Crystal	Space group	Functional	Remark	Mixing enthalpy with respect to Fm-3m MgO and Fm-3m BaO [meV atom⁻¹]
Ba<sub>3</sub>MgO<sub>4</sub>	Pm-3m, no. 221	vdW-DF2	doubtful: the cell and its end members may not have kept one structure	356.7
BaMgO<sub>2</sub>	P4/mmm, no. 123	r2SCAN+D4	doubtful: the cell and its end members may not have kept one structure	701.2